First-principles data

Within PET-OMat-S (machine-learned potential), the titanium cobalt nickel silicide Ti4Co3NiSi4 (Pm) is found to have a compression modulus of 170 GPa. Within SCAN+rVV10, the potassium gold cadmium sulfide KAuCdS2 (P2/c) is found to have a directionally averaged hole effective mass (harmonic mean) of 0.940 m_0. A Br dopant on a Te site (BrTe) (next to 1 Mo and 2 Nb) in NbMo3Se6Te2 (P1) (substitution level 1/4) was studied in HSE06+D3(BJ) (remark: doubtful: it includes the strain energy of another functional's geometry), where its energy of substitution equals -1.27 eV. A neutral Na vacancy (VNa) (site 1 of 2) in sodium palladium silicide NaPd3Si2 (Imm2) (relative to the pure elements, supercell of 36 atoms) was studied in r²SCAN+SOC (remark: doubtful: it includes the strain energy of another functional's geometry), where its defect formation enthalpy ΔH_f equals 1.72 eV. Within GAM, Ag3GeS4(010) (Pmn2_1) (film thickness 13.6 Å) is found to have a work function of 6.00 eV. Within PBEsol, an Au dopant on an Ir site (AuIr) in MoCr4Ir intermetallic (F-43m) (substitution level 1/4) is found to have a lattice parameter along the a axis of 6.674 Å, an average nearest-neighbor distance at the 16-coordinate dopant site of 2.810 Å and a change in cell volume per atom of 0.778 %. In the lab, undoped RbCl (Fm-3m) shows a band gap of 8.3 eV. S substituting for Cl (site 2 of 2) in RbCl (R3m) (25% S) was studied in r2SCAN, where its theoretical largest gap near E_F equals 3.369 eV and its theoretical energy gap between occupied and unoccupied states equals 0.000 eV. Within LDA, a neutral Ca interstitial in Sr2CaP4 (Cc) (28-atom cell, from the pure elements) (remark: doubtful: it includes the strain energy of another functional's geometry) is found to have a defect formation enthalpy ΔH_f of 0.63 eV. Within v2-sregTM, a Cd dopant on a Ga site (CdGa) in B2 CoGa (Pm-3m) (substitution level 1/16) is found to have a N(E) within ~0.4 eV of E_F of 0.559 states/eV per atom. An As dopant on a Se site (AsSe) in a sheet of Sn3S4Se2 (with 25% arsenic) was studied in r2SCAN (remark: doubtful), where its total magnetic moment per cell equals 0.333 μ_B and its highest spin magnetic moment among all atomic sites equals 0.080 μ_B. A neutral P vacancy (site 3 of 3) in Ga2Al2P3As (Pm) (32-atom cell, from the pure elements) was studied in SevenNet-l3i5+D3(BJ) (machine-learned potential), where its defect formation enthalpy ΔH_f equals 3.55 eV. Within optB86b-vdW, a neutral Bi vacancy (VBi) in gold bismuth antimonide AuBi2Sb (R-3m) (relative to the pure elements, supercell of 28 atoms) (remark: doubtful: it includes the strain energy of another functional's geometry) is found to have a defect formation enthalpy ΔH_f of 1.37 eV. The (110) face of ruthenium aluminum silicide Ru2AlSi (P4/mmm) (film thickness 8.3 Å) was studied in rVV10, where its work function equals 4.96 eV. Within r2SCAN, Cs2TiBr5I (I4mm) is found to have a heat of formation of -1.81 eV per atom. the titanium vanadium carbide Ti3VC2 (P6_3/mmc) was studied in LDA (remark: doubtful: the cell's symmetry or starting geometry may have kept it from a lower structure), where its N(E) within ~0.4 eV of E_F equals 0.758 states/eV per atom. Within BEEF-vdW, a neutral Pd vacancy (VPd) (next to 4 Mg and 8 Pd) in MgNbPd6 intermetallic (P4/mmm) (relative to the pure elements, supercell of 32 atoms) (remark: doubtful: it includes the strain energy of another functional's geometry) is found to have a defect formation enthalpy ΔH_f of 1.47 eV. SnSiO4 (C222_1) was studied in PBEsol, where its V/N equals 16.2 Å³/atom. In substituting for Sb (site 1 of 2) in Y6Bi2Sb3Te (P-1) (1 in 9) was studied in PBEsol, where its energy of substitution equals 2.08 eV. Within AM05, a Sr dopant on a Rh site (SrRh) in WRh3 intermetallic (P6_3/mmc) (with 8.33% strontium) is found to have a N(E) within ~0.4 eV of E_F of 0.797 states/eV per atom. Within r2SCAN, a (110) film of Y8RuCu2 intermetallic (~10 Å thick, indexed on the ordered crystal's axes) is found to have a N(E) within ~0.2 eV of E_F of 1.072 states/eV per atom. Within PBEsol, Y8O3N (C222) is found to have a heat of formation of -1.82 eV per atom. Within PBEsol, Ba2SrFeSn2O9 (P3m1) is found to have a net spin moment of 0.27 μB/atom. Within AM05, a Ni dopant on an Al site (NiAl) in YScPt4Al2 intermetallic (P-6m2) (substitution level 1/8) (remark: doubtful: it includes the strain energy of another functional's geometry) is found to have an energy of substitution of 1.86 eV. Ga6PAs4Sb (Cm) was studied in r2SCAN, where its theoretical largest gap near E_F equals 0.493 eV and its theoretical energy gap between occupied and unoccupied states equals 0.493 eV. In3Ga2As4Sb(11-20) (R3m) (film thickness 8.5 Å) was studied in r²SCAN+rVV10, where its theoretical minimum direct band gap equals 1.236 eV. Within r2SCAN, a neutral B interstitial in Al5Ge (Cmmm) (36-atom cell, Ge-rich) is found to have a defect formation enthalpy ΔH_f of 0.95 eV. Within r2SCAN, Cu2SiTe3(010) (Cc) (film thickness 6.2 Å) (remark: doubtful: it includes the strain energy of another functional's geometry) is found to have a surface energy γ of 0.29 J/m2. Within r2SCAN, the (10-10) face of RuCo3 intermetallic (P-3m1) (film thickness 6.7 Å) is found to have a ⟨d_NN⟩ of 2.434 Å, a vertical distance between the film's topmost and bottommost nuclei of 5.308 Å and a closest atom–atom distance of 2.384 Å. Neutral antisite Se on the B sublattice (SeB) in BPSe4 (I-4) (30-site supercell) was studied in HSE06 (remark: doubtful), where its theoretical largest gap near E_F equals 0.680 eV, its total magnetic moment per cell equals 1 μ_B and its highest spin magnetic moment among all atomic sites equals 0.251 μ_B. Ni substituting for Pd (next to 4 Pd and 8 V) in V2Pd3 (I4/mmm) (1 in 15) was studied in PBEsol, where its energy of substitution equals 0.24 eV. A (100) film of LaAu3Al3 intermetallic (about 9 Å thick, orientation given in the ordered crystal's axes, with thallium in place of the outermost aluminum) was studied in HSE06, where its N(E) within ~0.2 eV of E_F equals 0.470 states/eV per atom. Within r2SCAN, a (010) film of ScAsTe (about 8 Å thick, orientation given in the ordered crystal's axes, with antimony in place of the outermost arsenic) is found to have a work function of 4.74 eV.